Compound & Space group & Method & Result \\
\hline
Fr$_3$YLu$_2$S$_6$ (francium yttrium lutetium sulfide) & C2/m, monoclinic & HSE06 & mean distance from Lu to its 6 nearest neighbours 2.736 Å; mean distance from Y to its 6 nearest neighbours 2.773 Å \\
LuWN$_3$ (lutetium tungsten nitride) & C2/c, monoclinic & HSE06 & mean distance from Lu to its 6 nearest neighbours 2.355 Å \\
Y$_2$LuScS$_6$ (yttrium lutetium scandium sulfide) & C2/m, monoclinic & r2SCAN & mean distance from Lu to its 6 nearest neighbours 2.656 Å; mean distance from Sc to its 6 nearest neighbours 2.582 Å \\
LuClBr$_2$ & C2/m, monoclinic & r2SCAN+D3(BJ) & mean distance from Lu to its 6 nearest neighbours 2.692 Å \\
LuSc$_5$IrO$_{12}$ (lutetium scandium iridium oxide) & P1, triclinic & HSE06 & mean distance from Lu to its 6 nearest neighbours 2.227 Å \\